Computed values

Task: estimate the r2SCAN+rVV10 + harmonic transition-state theory result for an O vacancy near the interface of amorphous HfO2 on monolayer MoS2 (1.6 Å into the amorphous HfO2 from interface 2, total charge 0, reaction: the O vacancy + H2 → 2 H on its cations) (remark: one path at one site in one model; a lower spin state wasn't relaxed; only H's modes are counted; no tunnelling; not checked against measurements).
Answer: reverse H/D kinetic isotope effect at 125 °C 1.9 and reverse H/D kinetic isotope effect at 400 °C 1.6

Task: estimate the r2SCAN + harmonic transition-state theory result for a regular O atom near the interface of Al2O3 on cation-terminated In0.5Ga0.5As(001) (0.8 Å into the amorphous Al2O3 from interface 2, the lower cation-terminated (001) face of In0.5Ga0.5As against Al2O3, total charge +1, reaction: H in a bond of the channel → H on the interface's O) (remark: one path at one site in one model; the bonds that change differ from those named; the products have a lower arrangement; only H's modes are counted; no tunnelling; not checked against measurements).
Answer: reverse H/D kinetic isotope effect at 125 °C 5.3 and reverse H/D kinetic isotope effect at 400 °C 2.8

Task: estimate the r2SCAN + harmonic transition-state theory result for an O vacancy near the HfO2/SiO2/Si0.5Ge0.5(001) interface (Si0.5Ge0.5 strained to Si) (0.3 Å into the Si0.5Ge0.5 from interface 1, the upper (001) face of Si0.5Ge0.5 against SiO2, total charge +1, reaction: Si-H-Si → Si-Si + H on a nearby anion) (remark: one path at one site in one model; the products have a lower arrangement; only H's modes are counted; no tunnelling; not checked against measurements).
Answer: reverse H/D kinetic isotope effect at 125 °C 4.6 and reverse H/D kinetic isotope effect at 400 °C 2.6

Task: estimate the r2SCAN + harmonic transition-state theory result for a Si dangling bond (backed by three Si) near the interface of HfSiO4 on Si(001) (0.6 Å into the Si from interface 1, the upper (001) face of Si against HfSiO4, total charge +1, reaction: Si-H + H on an anion → bare Si + H2) (remark: one path at one site in one model; the H2 is bound to the site; only H's modes are counted, with one too many at the saddle; no tunnelling; the same calculation in HSE06 missed its lab check).
Answer: reverse H/D kinetic isotope effect at 125 °C 1.3 and reverse H/D kinetic isotope effect at 400 °C 1.2

Task: estimate the r2SCAN + harmonic transition-state theory result for a near-interface Si dangling bond with three Si back-bonds at SiO2/Si(001) (0.7 Å into the Si from interface 2, total charge +1, reaction: Si-H → bare Si + H on a nearby anion) (remark: one path at one site in one model; only H's modes are counted; no tunnelling; the same calculation in HSE06 missed its lab check).
Answer: reverse H/D kinetic isotope effect at 125 °C 5.5 and reverse H/D kinetic isotope effect at 400 °C 2.9

Task: estimate the r2SCAN + harmonic transition-state theory result for a Si dangling bond (backed by three Si) near the interface of Al2O3 on Si(001) (0.5 Å into the Si from interface 2, the lower (001) face of Si against Al2O3, total charge +1, reaction: Si-H → bare Si + H in a nearby bond) (remark: one path at one site in one model; only H's modes are counted; no tunnelling; the same calculation in HSE06 missed its lab check).
Answer: reverse H/D kinetic isotope effect at 125 °C 1.9 and reverse H/D kinetic isotope effect at 400 °C 1.6